Simulation summary

With HSE, we obtain for the (C$_{Si}$ + F$_{C}$) complex in 4H-carborundum (hk pair with h on the Si sublattice and k on the C sublattice, net magnetic moment 1 μB when the charge is +2 and 0 μB when it is +1) (remark: may be a broken-symmetry spin state; such energies were too low in their lab check) a vertical luminescence energy for conduction-band electron capture, initial defect charge +2 of 0.99 eV, a vertical optical transition energy for electron ionization at q = +1 of 1.87 eV, a classical (Franck-Condon) emission energy for radiative hole capture at charge +1 of 1.27 eV and a vertical optical ionization energy, hole to the valence band, initial charge state +2 of 2.15 eV.
Calculations on the (C$_{O}$ + Mg$_{Zr}$) complex in monoclinic zirconium oxide (P2$_{1}$/c, monoclinic) (charge 0, spin 1, on the O site with 3 Zr at a mean 2.09 Å, about C1 symmetry, nucleus: O with 4 Zr at 2.11 to 2.32 Å, 2.61 Å from the atom with the most spin) with DD-PBE0 on HSE06 geometries yield an isotropic part of the ¹⁷O hyperfine tensor of -13.2 MHz, an anisotropic ¹⁷O hyperfine coupling constant b (A∥ = a + 2b) of -3.08 MHz, an oxygen-17 quadrupole coupling constant (QCC) of -0.92 MHz and a Voronoi spin population of the atom of 0.045 electrons.